Relaxed structures from a DFT study of Be on Si's site next to vanadium (V, which isn't a vacancy) on Si's site in SiC (P63mc)

They can include metastable forms and reference structures, such as a clean host or a free molecule. Learned potentials proposed many of the starting structures, and made any amorphous part.

A periodic cell (BeC200Si198V, charge -2, net moment 1 μB), relaxed in HSE06:
400
Lattice="15.3638 0 0 -7.6819 13.3055 0 0 0 20.1123" pbc="T T T"
Si 0.001 -0.001 0.005
Si 9.217 0 0.001
Si 12.291 0 0.002
Si -1.536 2.661 0.002
Si 1.536 2.66 0.003
Si 4.609 2.66 0.002
Si 7.682 2.661 0.001
Si 10.755 2.661 0.001
Si -3.073 5.323 0.001
Si -0.001 5.322 0
Si 3.072 5.322 0.001
Si 6.146 5.322 0.001
Si 9.219 5.323 0.001
Si -4.609 7.986 0.004
Si -1.538 7.985 0.002
Si 1.536 7.984 -0.001
Si 4.609 7.984 0.001
Si 7.683 7.984 0.002
Si -6.144 10.645 0.007
Si -3.074 10.645 0.006
Si -0.002 10.645 0.002
Si 3.072 10.645 0
Si 6.147 10.645 0.003
Si -4.609 13.304 0.007
Si -1.539 13.304 0.004
C 0.002 -0.001 1.888
C 9.219 0 1.885
C 12.292 0 1.886
C -1.535 2.66 1.886
C 1.537 2.66 1.885
C 4.609 2.661 1.884
C 7.682 2.661 1.885
C 10.755 2.661 1.885
C -3.072 5.322 1.885
C 0.001 5.321 1.884
C 3.073 5.322 1.884
C 6.146 5.322 1.885
C 9.219 5.322 1.885
C -4.608 7.986 1.888
C -1.536 7.984 1.885
C 1.537 7.983 1.882
C 4.61 7.983 1.884
C 7.682 7.983 1.884
C -6.143 10.644 1.888
C -3.073 10.644 1.887
C 0 10.644 1.885
C 3.074 10.644 1.884
C 6.147 10.645 1.885
C -4.608 13.304 1.888
C -1.538 13.304 1.888
Si 0.003 1.771 2.521
Si 3.074 1.77 2.524
Si 6.144 1.773 2.518
Si 9.218 1.773 2.517
Si 12.293 1.773 2.518
Si -1.536 4.435 2.517
Si 1.537 4.432 2.518
Si 4.61 4.433 2.518
Si 7.682 4.435 2.517
Si 10.755 4.436 2.517
Si -3.073 7.098 2.519
Si 0 7.096 2.515
Si 3.074 7.096 2.516
Si 6.148 7.097 2.518
Si 9.219 7.098 2.518
Si -4.607 9.762 2.535
Si -1.539 9.759 2.526
Si 1.537 9.757 2.515
Si 4.612 9.758 2.518
Si 7.686 9.759 2.524
Si -6.141 12.416 2.533
Si -3.075 12.414 2.535
Si -0.001 12.418 2.519
Si 3.074 12.418 2.517
Si 6.149 12.418 2.521
C 0.002 1.772 4.408
C 3.075 1.771 4.403
C 6.146 1.776 4.403
C 9.219 1.774 4.406
C 12.292 1.773 4.407
C -1.535 4.434 4.407
C 1.538 4.433 4.405
C 4.611 4.434 4.406
C 7.683 4.435 4.405
C 10.756 4.435 4.406
C -3.071 7.095 4.405
C 0.004 7.093 4.401
C 3.075 7.095 4.405
C 6.147 7.095 4.406
C 9.217 7.095 4.403
C -4.605 9.76 4.418
C -1.537 9.758 4.408
C 1.541 9.755 4.401
C 4.612 9.757 4.405
C 7.685 9.757 4.403
C -6.142 12.416 4.413
C -3.073 12.414 4.418
C 0.002 12.418 4.405
C 3.075 12.418 4.407
C 6.148 12.418 4.408
Si -1.532 2.659 5.031
Si 1.544 2.655 5.035
Si 4.606 2.656 5.035
Si 7.68 2.66 5.029
Si 10.756 2.661 5.03
Si -3.071 5.325 5.031
Si 0.004 5.321 5.029
Si 3.074 5.32 5.029
Si 6.146 5.322 5.03
Si 9.218 5.325 5.029
Si -4.611 7.989 5.032
Si -1.533 7.985 5.029
Si 1.538 7.982 5.028
Si 4.612 7.983 5.029
Si 7.685 7.989 5.035
Si 0 10.64 5.029
Si 3.076 10.642 5.029
Si 6.155 10.641 5.035
Si -7.671 13.299 5.04
Si -1.542 13.304 5.032
Si 1.535 13.303 5.031
Si 4.614 13.303 5.031
Si -6.137 10.648 5.083
Si -3.078 10.647 5.098
Si -4.608 13.296 5.083
C 3.076 0.007 6.922
C 6.149 0.008 6.904
C 9.221 0.001 6.915
C 12.293 0 6.915
C -1.535 2.659 6.915
C 1.534 2.661 6.916
C 4.616 2.662 6.917
C 7.684 2.662 6.912
C 10.756 2.66 6.914
C -3.072 5.32 6.915
C 0.004 5.317 6.912
C 3.075 5.321 6.913
C 6.148 5.321 6.914
C 9.218 5.32 6.912
C -1.525 7.966 6.905
C 1.54 7.981 6.912
C 4.611 7.982 6.913
C 7.684 7.977 6.917
C 10.75 7.976 6.904
C 0.021 10.643 6.905
C 3.079 10.644 6.913
C 6.145 10.646 6.916
C 9.213 10.638 6.922
C -7.678 13.303 6.919
C -3.047 10.63 6.957
Si 1.571 0.86 7.535
Si 4.58 0.859 7.532
Si 7.675 0.885 7.541
Si 10.757 0.885 7.542
Si 13.84 0.88 7.542
Si 0.007 3.543 7.541
Si 3.075 3.54 7.538
Si 6.143 3.545 7.54
Si 9.218 3.549 7.541
Si 12.294 3.547 7.542
Si -1.531 6.207 7.541
Si 1.538 6.207 7.54
Si 4.611 6.208 7.54
Si 7.683 6.213 7.54
Si 10.753 6.216 7.541
Si -3.072 8.87 7.522
Si -0.003 8.872 7.535
Si 3.076 8.87 7.54
Si 6.154 8.873 7.538
Si 9.228 8.91 7.532
Be -4.614 11.534 7.517
Si -1.536 11.531 7.522
Si 1.541 11.528 7.541
Si 4.618 11.528 7.541
Si 7.723 11.515 7.535
C 1.528 0.904 9.436
C 4.612 0.893 9.434
C 7.692 0.905 9.433
C 10.757 0.888 9.434
C 13.827 0.887 9.435
C 0 3.548 9.435
C 9.219 3.548 9.434
C 12.292 3.546 9.434
C 3.073 3.551 9.434
C 6.146 3.551 9.435
C -1.525 6.191 9.434
C 1.538 6.209 9.434
C 4.609 6.209 9.434
C 7.68 6.207 9.435
C 10.744 6.191 9.433
C -3.075 8.752 9.389
C 0 8.87 9.431
C 3.074 8.869 9.434
C 6.144 8.869 9.434
C 9.214 8.865 9.434
C 1.558 11.531 9.434
C 4.61 11.532 9.435
C 7.663 11.53 9.436
C -1.435 11.592 9.389
C -4.703 11.586 9.473
V -3.138 10.682 9.848
Si 6.152 0.01 10.045
Si 9.218 0.001 10.049
Si 4.609 2.657 10.049
Si -3.073 5.322 10.049
Si -1.54 7.972 10.048
Si 1.533 7.985 10.05
Si 7.685 7.985 10.049
Si 10.749 7.973 10.045
Si 0.008 10.654 10.048
Si -7.676 13.302 10.047
Si 3.065 0.009 10.051
Si 12.294 -0.001 10.051
Si -1.535 2.659 10.051
Si 1.535 2.66 10.052
Si 7.684 2.666 10.053
Si 10.755 2.661 10.052
Si 0.003 5.316 10.053
Si 3.073 5.321 10.052
Si 6.146 5.322 10.052
Si 9.215 5.318 10.053
Si 4.611 7.984 10.052
Si 3.079 10.645 10.053
Si 6.145 10.646 10.052
Si 9.207 10.647 10.051
C -0.002 0.001 11.942
C 6.146 0.005 11.939
C 9.217 0.001 11.94
C 12.29 0 11.942
C -1.537 2.662 11.942
C 1.535 2.667 11.944
C 4.608 2.665 11.943
C 7.681 2.664 11.943
C 10.754 2.662 11.941
C -3.074 5.323 11.94
C 0 5.324 11.943
C 3.071 5.324 11.942
C 6.143 5.323 11.943
C 9.215 5.322 11.943
C -1.538 7.983 11.939
C 1.535 7.984 11.94
C 4.607 7.984 11.942
C 7.678 7.983 11.943
C 10.75 7.981 11.939
C 0 10.646 11.939
C 3.071 10.644 11.943
C 6.139 10.643 11.944
C -3.089 10.654 11.941
C 3.067 0.017 11.951
C 9.201 10.64 11.951
Si -4.606 9.768 12.549
Si -1.561 9.771 12.539
Si -3.08 12.411 12.549
Si 0.001 1.774 12.566
Si 3.07 1.777 12.572
Si 6.142 1.773 12.566
Si 9.216 1.774 12.566
Si 12.291 1.774 12.566
Si -1.538 4.437 12.566
Si 1.534 4.437 12.569
Si 4.608 4.435 12.568
Si 7.68 4.436 12.569
Si 10.753 4.437 12.566
Si -3.076 7.102 12.562
Si -0.005 7.101 12.566
Si 3.07 7.098 12.567
Si 6.145 7.098 12.568
Si 9.218 7.1 12.566
Si 1.53 9.76 12.566
Si 4.607 9.758 12.569
Si 7.679 9.758 12.572
Si -6.144 12.417 12.563
Si -0.007 12.419 12.562
Si 3.07 12.419 12.566
Si 6.147 12.418 12.566
C -0.001 1.775 14.463
C 3.071 1.781 14.467
C 6.144 1.777 14.462
C 9.217 1.775 14.462
C 12.29 1.775 14.462
C -1.538 4.436 14.462
C 1.534 4.438 14.464
C 4.607 4.437 14.463
C 7.68 4.436 14.464
C 10.753 4.436 14.462
C -3.076 7.098 14.459
C -0.002 7.098 14.461
C 3.07 7.098 14.462
C 6.143 7.097 14.463
C 9.215 7.096 14.462
C -4.617 9.756 14.46
C -1.539 9.759 14.452
C 1.534 9.758 14.461
C 4.606 9.758 14.464
C 7.675 9.756 14.467
C -6.148 12.42 14.463
C -3.076 12.426 14.46
C -0.003 12.42 14.459
C 3.071 12.419 14.462
C 6.144 12.419 14.463
Si 0.001 0 15.081
Si 3.073 0.002 15.079
Si 6.14 0 15.078
Si 9.214 0 15.08
Si 12.29 0 15.081
Si -1.537 2.662 15.081
Si 1.535 2.663 15.083
Si 4.607 2.663 15.083
Si 7.679 2.661 15.081
Si 10.753 2.662 15.081
Si -3.074 5.326 15.08
Si -0.002 5.325 15.081
Si 3.071 5.324 15.082
Si 6.144 5.323 15.082
Si 9.217 5.324 15.081
Si -4.612 7.988 15.078
Si -1.54 7.99 15.075
Si 1.533 7.985 15.08
Si 4.607 7.984 15.082
Si 7.68 7.984 15.083
Si -3.078 10.647 15.068
Si -0.007 10.644 15.075
Si 3.069 10.645 15.081
Si 6.143 10.645 15.083
Si 9.217 10.644 15.079
C -0.001 0.001 16.97
C 3.071 0.001 16.97
C 6.144 0.001 16.969
C 9.217 0.001 16.969
C 12.29 0.001 16.969
C -1.538 2.662 16.969
C 1.534 2.662 16.971
C 4.609 2.662 16.971
C 7.681 2.662 16.97
C 10.754 2.662 16.969
C -3.074 5.323 16.969
C -0.002 5.323 16.969
C 3.072 5.323 16.97
C 6.145 5.323 16.97
C 9.218 5.323 16.97
C -4.611 7.984 16.969
C -1.538 7.985 16.966
C 1.535 7.984 16.969
C 4.608 7.984 16.97
C 7.681 7.983 16.971
C -6.148 10.645 16.97
C -3.075 10.646 16.964
C -0.003 10.645 16.966
C 3.071 10.645 16.969
C 6.144 10.646 16.971
Si 1.536 0.887 17.6
Si 4.607 0.886 17.599
Si 7.679 0.887 17.598
Si 10.753 0.887 17.598
Si 13.827 0.887 17.599
Si -0.001 3.549 17.599
Si 3.072 3.548 17.599
Si 6.145 3.548 17.599
Si 9.217 3.549 17.598
Si 12.29 3.549 17.598
Si -1.538 6.212 17.597
Si 1.535 6.21 17.598
Si 4.608 6.21 17.599
Si 7.681 6.21 17.599
Si 10.754 6.212 17.598
Si -3.075 8.873 17.596
Si -0.003 8.872 17.596
Si 3.071 8.871 17.598
Si 6.145 8.871 17.599
Si 9.218 8.872 17.599
Si -4.61 11.532 17.597
Si -1.54 11.532 17.596
Si 1.533 11.532 17.597
Si 4.608 11.532 17.599
Si 7.682 11.532 17.6
C 1.536 0.887 19.492
C 4.608 0.887 19.491
C 7.681 0.887 19.491
C 10.754 0.887 19.49
C 13.828 0.887 19.491
C -0.001 3.548 19.49
C 3.072 3.548 19.49
C 6.145 3.548 19.49
C 9.218 3.548 19.49
C 12.291 3.548 19.49
C -1.537 6.21 19.489
C 1.536 6.209 19.489
C 4.609 6.209 19.49
C 7.682 6.209 19.49
C 10.755 6.21 19.491
C -3.073 8.872 19.489
C -0.001 8.871 19.488
C 3.073 8.871 19.489
C 6.145 8.871 19.49
C 9.218 8.871 19.491
C -4.609 11.532 19.49
C -1.538 11.531 19.489
C 1.535 11.532 19.489
C 4.609 11.532 19.49
C 7.682 11.532 19.492

A periodic cell (BeC200Si198V, net moment 1 μB), relaxed in DD-r2SCAN (15.1% exact exchange):
400
Lattice="15.3472 0 0 -7.6736 13.291 0 0 0 20.0951" pbc="T T T"
Si 0 0 -0.001
Si 3.069 -0.001 0
Si 6.138 -0.001 0.001
Si 9.207 0 0.001
Si 12.277 0 0
Si -1.535 2.658 -0.001
Si 1.535 2.658 -0.001
Si 4.604 2.657 -0.001
Si 7.673 2.658 0
Si 10.742 2.658 0
Si -3.07 5.317 0
Si -0.001 5.316 -0.001
Si 6.139 5.316 -0.002
Si 9.208 5.316 0
Si -4.604 7.975 -0.001
Si -1.535 7.975 0
Si 1.534 7.975 0
Si 4.604 7.975 -0.001
Si 7.674 7.975 -0.001
Si -6.139 10.633 -0.001
Si -3.07 10.634 0.001
Si -0.001 10.633 0.001
Si 3.069 10.633 0
Si 6.139 10.633 -0.001
C -0.001 0 1.882
C 3.069 -0.001 1.882
C 6.137 -0.001 1.882
C 9.207 0 1.883
C 12.277 0 1.883
C -1.536 2.658 1.883
C 1.534 2.657 1.883
C 4.603 2.656 1.883
C 7.673 2.658 1.883
C 10.742 2.658 1.884
C -3.07 5.316 1.884
C -0.001 5.316 1.883
C 3.068 5.317 1.881
C 6.139 5.316 1.881
C 9.208 5.316 1.883
C -4.605 7.975 1.883
C -1.536 7.975 1.883
C 1.534 7.975 1.883
C 4.604 7.974 1.883
C 7.673 7.974 1.883
C -6.14 10.633 1.882
C -3.07 10.634 1.884
C -0.001 10.633 1.883
C 3.069 10.633 1.883
C 6.138 10.633 1.883
Si -0.001 1.771 2.511
Si 3.068 1.768 2.513
Si 6.139 1.768 2.514
Si 9.207 1.771 2.513
Si 12.277 1.772 2.512
Si -1.536 4.43 2.512
Si 1.534 4.43 2.51
Si 4.603 4.43 2.505
Si 7.673 4.429 2.512
Si 10.742 4.43 2.512
Si -3.07 7.089 2.512
Si -0.001 7.089 2.512
Si 3.068 7.089 2.511
Si 6.138 7.088 2.511
Si 9.208 7.088 2.512
Si -4.604 9.748 2.512
Si -1.536 9.748 2.512
Si 1.533 9.748 2.512
Si 4.603 9.747 2.512
Si 7.673 9.747 2.511
Si -6.139 12.405 2.514
Si -3.07 12.407 2.52
Si -0.003 12.406 2.517
Si 3.067 12.405 2.513
Si 6.138 12.405 2.511
C -0.001 1.772 4.402
C 3.066 1.768 4.402
C 6.14 1.769 4.401
C 9.207 1.772 4.403
C 12.276 1.772 4.402
C -1.536 4.43 4.402
C 1.533 4.431 4.401
C 4.603 4.435 4.394
C 7.673 4.429 4.402
C 10.742 4.43 4.402
C -3.07 7.089 4.402
C -0.001 7.089 4.402
C 3.068 7.088 4.402
C 6.138 7.088 4.401
C 9.208 7.088 4.402
C -4.605 9.747 4.402
C -1.535 9.747 4.402
C 1.533 9.747 4.402
C 4.603 9.746 4.402
C 7.672 9.746 4.401
C -6.139 12.406 4.4
C -3.071 12.406 4.406
C -0.004 12.407 4.402
C 3.067 12.405 4.402
C 6.137 12.405 4.402
Si 12.275 -0.001 5.023
Si 4.604 2.647 5.003
Si 1.536 2.658 5.019
Si 7.67 2.656 5.025
Si 10.741 2.657 5.023
Si 13.811 2.658 5.022
Si -3.071 5.317 5.022
Si -0.001 5.317 5.022
Si 3.068 5.316 5.021
Si 6.139 5.314 5.021
Si 9.207 5.316 5.023
Si -4.605 7.976 5.022
Si -1.535 7.977 5.022
Si 1.533 7.976 5.022
Si 4.603 7.974 5.022
Si 7.673 7.974 5.021
Si -6.141 10.635 5.019
Si -3.069 10.637 5.021
Si -0.002 10.638 5.024
Si 3.067 10.633 5.022
Si 6.137 10.633 5.021
Si -7.673 13.289 5.021
Si 1.528 13.29 5.027
Si 3.074 -0.001 5.054
Si 6.13 0.002 5.06
C 3.054 -0.001 6.918
C 6.137 0.009 6.915
C 9.208 0.003 6.91
C 12.274 0 6.907
C 15.338 0.002 6.908
C 1.527 2.659 6.906
C 7.679 2.655 6.909
C 10.743 2.658 6.907
C 13.809 2.659 6.908
C 4.603 2.807 6.855
C -3.07 5.317 6.907
C -0.003 5.317 6.907
C 3.064 5.323 6.907
C 6.141 5.321 6.907
C 9.209 5.315 6.908
C -4.604 7.975 6.908
C -1.536 7.975 6.907
C 1.533 7.976 6.907
C 4.603 7.973 6.907
C 7.672 7.974 6.906
C -3.068 10.633 6.906
C -0.001 10.632 6.908
C 3.069 10.632 6.907
C 6.137 10.632 6.906
C 9.203 10.627 6.906
Si 1.546 0.88 7.506
Si 7.645 0.874 7.532
Si 10.738 0.885 7.533
Si 13.808 0.886 7.532
Si -0.006 3.544 7.533
Si 3.048 3.542 7.544
Si 6.16 3.538 7.546
Si 9.209 3.541 7.535
Si 12.275 3.544 7.535
Si -1.537 6.204 7.534
Si 1.528 6.206 7.536
Si 4.604 6.201 7.536
Si 7.678 6.203 7.536
Si 10.743 6.203 7.535
Si -3.069 8.865 7.532
Si -0.003 8.865 7.534
Si 3.068 8.862 7.534
Si 6.138 8.86 7.534
Si 9.208 8.859 7.533
Si -4.603 11.53 7.501
Si -1.537 11.547 7.526
Si 1.532 11.523 7.532
Si 4.602 11.52 7.533
Si 7.672 11.52 7.529
Be 4.593 0.659 7.585
C 1.484 0.924 9.411
C 7.677 0.886 9.429
C 10.741 0.887 9.426
C 13.804 0.888 9.426
C 6.142 3.545 9.43
C 9.208 3.544 9.427
C 12.276 3.545 9.426
C -0.008 3.553 9.426
C 3.065 3.552 9.428
C -1.537 6.203 9.425
C 1.533 6.205 9.427
C 4.605 6.203 9.427
C 7.674 6.201 9.426
C 10.742 6.202 9.426
C -3.065 8.852 9.425
C 0.001 8.859 9.426
C 3.07 8.861 9.426
C 6.138 8.86 9.426
C 9.206 8.854 9.425
C -4.596 11.46 9.408
C -1.527 11.514 9.425
C 1.537 11.519 9.426
C 4.603 11.519 9.426
C 7.671 11.518 9.424
C 4.631 0.898 9.458
V 3.086 0.012 9.954
Si 9.208 -0.001 10.047
Si 12.271 -0.001 10.047
Si 4.601 2.667 10.044
Si 7.676 2.654 10.049
Si 10.742 2.658 10.047
Si 13.808 2.66 10.047
Si -3.071 5.316 10.047
Si -0.003 5.323 10.048
Si 3.069 5.325 10.048
Si 6.139 5.318 10.049
Si 9.209 5.315 10.047
Si -4.603 7.972 10.046
Si -1.53 7.972 10.047
Si 1.535 7.977 10.047
Si 4.603 7.976 10.047
Si 7.67 7.971 10.048
Si -3.043 10.619 10.049
Si 0.006 10.631 10.045
Si 3.069 10.633 10.046
Si 6.134 10.631 10.046
Si 1.529 2.686 10.055
Si 9.193 10.622 10.051
Si -1.522 13.281 10.051
Si 7.654 13.284 10.051
C 3.072 0.002 11.917
C 9.211 -0.001 11.933
C 12.277 0 11.932
C 15.343 0.001 11.93
C -1.535 2.659 11.931
C 1.532 2.664 11.933
C 4.608 2.668 11.931
C 7.675 2.659 11.933
C 10.743 2.659 11.932
C -3.07 5.317 11.931
C -0.001 5.319 11.932
C 3.07 5.319 11.932
C 6.14 5.319 11.933
C 9.209 5.317 11.931
C -4.604 7.975 11.93
C -1.533 7.974 11.932
C 1.535 7.975 11.932
C 4.605 7.975 11.931
C 7.673 7.974 11.932
C -3.065 10.63 11.93
C 0.003 10.632 11.932
C 3.07 10.633 11.931
C 6.139 10.633 11.931
C 9.207 10.63 11.929
C -1.523 13.289 11.936
Si 3.074 1.788 12.55
Si -6.148 12.4 12.547
Si -3.053 12.401 12.55
Si -0.003 1.775 12.56
Si 6.142 1.773 12.559
Si 9.209 1.772 12.561
Si 12.277 1.772 12.56
Si -1.535 4.432 12.56
Si 1.534 4.437 12.563
Si 4.606 4.436 12.563
Si 7.674 4.431 12.561
Si 10.743 4.43 12.56
Si -3.068 7.088 12.56
Si 0.001 7.09 12.562
Si 3.07 7.091 12.561
Si 6.139 7.09 12.561
Si 9.209 7.088 12.56
Si -4.602 9.745 12.559
Si -1.529 9.744 12.562
Si 1.536 9.747 12.561
Si 4.604 9.747 12.56
Si 7.671 9.744 12.561
Si 0.007 12.403 12.564
Si 3.07 12.405 12.561
Si 6.134 12.404 12.562
C 0 1.773 14.448
C 3.07 1.773 14.442
C 6.139 1.773 14.448
C 12.278 1.772 14.45
C -1.535 4.431 14.45
C -3.069 7.089 14.45
C 9.209 7.089 14.45
C -4.604 9.747 14.447
C 7.674 9.747 14.449
C -6.138 12.406 14.44
C -3.069 12.406 14.442
C 6.139 12.405 14.45
C 9.209 1.772 14.451
C 1.535 4.432 14.451
C 4.604 4.433 14.451
C 7.674 4.431 14.45
C 10.743 4.431 14.45
C 0.001 7.089 14.451
C 3.07 7.09 14.451
C 6.139 7.089 14.45
C -1.533 9.747 14.45
C 1.536 9.747 14.451
C 4.605 9.747 14.45
C 0.003 12.404 14.453
C 3.07 12.405 14.451
Si 0 0.001 15.068
Si 3.07 0.001 15.064
Si 6.141 0.001 15.069
Si 9.21 0 15.073
Si 12.277 0 15.072
Si -1.535 2.659 15.071
Si 1.535 2.659 15.069
Si 4.606 2.66 15.069
Si 7.674 2.659 15.071
Si 10.743 2.659 15.072
Si -3.07 5.317 15.071
Si 0 5.318 15.072
Si 3.07 5.318 15.073
Si 6.14 5.318 15.072
Si 9.209 5.317 15.071
Si -4.604 7.974 15.071
Si -1.534 7.975 15.072
Si 1.535 7.975 15.072
Si 4.604 7.975 15.072
Si 7.674 7.975 15.072
Si -6.138 10.633 15.068
Si -3.069 10.633 15.069
Si 0.002 10.633 15.073
Si 3.07 10.633 15.072
Si 6.139 10.633 15.072
C 3.069 0 16.949
C 0.001 0 16.952
C 6.138 0 16.952
C 9.209 0 16.956
C 12.278 0 16.955
C -1.535 2.658 16.954
C 1.535 2.658 16.952
C 4.604 2.658 16.952
C 7.673 2.658 16.954
C 10.743 2.658 16.955
C -3.069 5.317 16.955
C 0 5.317 16.955
C 3.069 5.317 16.955
C 6.139 5.317 16.955
C 9.208 5.317 16.955
C -4.604 7.975 16.954
C -1.535 7.975 16.955
C 1.535 7.975 16.956
C 4.604 7.975 16.955
C 7.674 7.975 16.955
C -6.139 10.634 16.952
C -3.069 10.634 16.952
C 0 10.633 16.956
C 3.07 10.633 16.956
C 6.139 10.633 16.955
Si 1.535 0.886 17.582
Si 4.604 0.886 17.582
Si 7.673 0.886 17.584
Si 10.743 0.886 17.585
Si 13.813 0.886 17.583
Si 0 3.544 17.583
Si 3.07 3.544 17.583
Si 6.139 3.544 17.583
Si 9.208 3.544 17.584
Si 12.278 3.545 17.584
Si -1.535 6.203 17.584
Si 1.534 6.203 17.584
Si 4.604 6.203 17.584
Si 7.674 6.203 17.584
Si 10.743 6.203 17.584
Si -3.069 8.862 17.583
Si 0 8.861 17.585
Si 3.069 8.861 17.585
Si 6.139 8.861 17.584
Si 9.208 8.861 17.583
Si -4.604 11.52 17.582
Si -1.535 11.519 17.583
Si 1.535 11.519 17.585
Si 4.604 11.519 17.584
Si 7.674 11.519 17.583
C 1.535 0.886 19.471
C 4.603 0.886 19.471
C 7.673 0.886 19.473
C 10.743 0.886 19.474
C 13.812 0.886 19.472
C 0 3.544 19.473
C 3.069 3.544 19.472
C 6.138 3.544 19.473
C 9.208 3.544 19.473
C 12.277 3.544 19.473
C -1.535 6.203 19.474
C 1.534 6.203 19.473
C 4.604 6.203 19.473
C 7.674 6.203 19.473
C 10.743 6.203 19.473
C -3.07 8.861 19.473
C 0 8.861 19.474
C 3.069 8.861 19.474
C 6.139 8.861 19.473
C 9.208 8.861 19.472
C -4.604 11.519 19.471
C -1.535 11.519 19.472
C 1.534 11.519 19.474
C 4.604 11.519 19.473
C 7.673 11.519 19.472
Si 3.069 5.316 20.093
